Calculated properties

IrV₃O₉ (C2/c, no. 15), Ir vacancy, growth conditions giving the lowest defect formation energy | r²SCAN with HSE06 band edges (remark: further charges may be stable) | formation energy E_f of the defect with charge -3 for a Fermi level at the top of the valence band: 5.40 eV
Ba₃Al₂F₁₂ (Pnnm, no. 58), F vacancy, 4g site at (0.04, 0.86, 0) | r²SCAN with HSE06 band edges | FWHM at 300 K of the luminescence from hole capture by a centre of charge 0: 0.67 eV